c-elemental silicon, gold on a lattice site complexed with interstitial sodium (Au_Si–Na_i), lowest formation energy configuration for each q
functional: HSE06
remark: a charge isn't stable at this strain
formation energy relative to the unstrained crystal at +2% biaxial strain in the (001) plane, most stable orientation, defect charge -1, Fermi energy at the valence band edge: -539 meV